DFT results

| Crystal | Space group | Method | Minimum Sc–Zn interatomic distance [Å] | Minimum Sc–In interatomic distance [Å] |
|---|---|---|---|---|
| Sc2ZnIn | P4/mmm, tetragonal | r²SCAN | 2.89 | 3.07 |